Computed values

formula & symmetry & method & remark & mixing enthalpy with respect to Pm$\bar{3}$m FrCdCl$_{3}$ and Pm$\bar{3}$m FrCdI$_{3}$ [meV/atom] \\
\hline
FrCdI$_{2}$Cl & P4/mmm, tetragonal & HSE06 & doubtful: the cell and its end members may not have kept one structure & 20.54 \\